Simulation summary

Within r2SCAN meta-GGA, a rhenium-for-aluminum substitution in rhombohedral perovskite lanthanum aluminate is found to have a Bader charge of the Re atom in charge state +4 of 3.06 e, a Bader charge of the Re atom in charge state +3 of 2.82 e, a Bader charge of the Re atom in charge state +2 of 2.54 e, a Bader charge of the Re atom in charge state +1 of 2.22 e, a Bader charge of the Re atom in charge state 0 of 1.84 e and a Bader charge of the Re atom in charge state -1 of 1.47 e.

Within r2SCAN meta-GGA, Re on Al's site in Ga7AlAs8 [F-43m] (an ordered alloy) is found to have a Bader charge of the Re atom in charge state +1 of 0.49 e and a Bader charge of the Re atom in charge state 0 of 0.41 e.